Computed values

At the the study of a magnetic slab (r2SCAN) level, Co2SeS3 (Pm) (face: (1 1 0)) shows a rise of the most magnetic element's moment at the face of 0.03 μB.